Crystal; Functional; Valence offset (film less substrate) [eV]; Conduction offset (film less substrate) [eV]; measured
Fm-3m YN(100) on Fm-3m LiCl(100); r²SCAN+rVV10 with HSE06 band edges; 2.11; -4.72; -
Si(111)/TiO2(110) (P42/mnm) heterojunction; r²SCAN+rVV10 with HSE06 band edges; 2.83; 0.569; "the interface of Si with TiO2 (amorphous): conduction band offset = 0.1 eV (TiO2's edge is the higher, film); the interface of Si with TiO2 (anatase): valence band offset = 1 eV (Si's edge is the higher, film, amorphous interfacial layer present, temperature-dependent leakage current)"
BeSiN2(010)/InNbO4(010) heterojunction; r²SCAN+rVV10 with HSE06 band edges; 0.657; 2.29; -
Ta2O5(100)/rhombohedral Ga2O3(01-12) heterojunction; r²SCAN+rVV10 with HSE06 band edges; 0.273; 0.325; -
Pm-3m SrZrO3(110) on Fm-3m MgO(100), fit 2; r²SCAN+rVV10 with HSE06 band edges; -0.671; -2.51; -
tetragonal PbTiO3(100)/CdZnTe2(001) [zincblende (100)] heterojunction; r²SCAN+rVV10 with HSE06 band edges; -1.98; -0.648; -
R-3m Sr3P2O8(01-12) on Fm-3m SrO(100); r²SCAN+rVV10 with HSE06 band edges; -1.98; 0.778; -
SrTa2O6(001)/CaF2(110) heterojunction, coincidence cell 2; r²SCAN+rVV10 with HSE06 band edges; 2.11; -2.58; -
BeTe(111)A/TeO2(110) heterojunction, coincidence cell 4; r²SCAN+rVV10 with HSE06 band edges; 2.23; 0.489; -
BaMg2P2(0001)/NiBr2(0001) heterojunction; r²SCAN+rVV10 with HSE06 band edges; 2.06; 0.534; -
YCuO2(11-22)/BaSnO3(110) heterojunction, coincidence cell 3; r²SCAN+rVV10 with HSE06 band edges; 2.00; 3.34; -
Fm-3m PbSe(100) on Fm-3m NaF(100), fit 2; r²SCAN+rVV10 with HSE06 band edges; 4.41; -4.11; -
Imma Zn2SnO4(001) [spinel (100)] on Pm-3m BaSnO3(110), fit 2; r²SCAN+rVV10 with HSE06 band edges; 0.874; 1.11; -
C2/c BiO2(100) on F-43m BN(110); r²SCAN+rVV10 with HSE06 band edges; 1.80; -1.69; -
Cc Cu2GeS3(010) on Pnma CaTiO3(100); r²SCAN+rVV10 with HSE06 band edges; 3.27; 0.572; -
WSe2(0001)/BaS3(100) heterojunction; r²SCAN+rVV10 with HSE06 band edges; 0.704; -0.332; -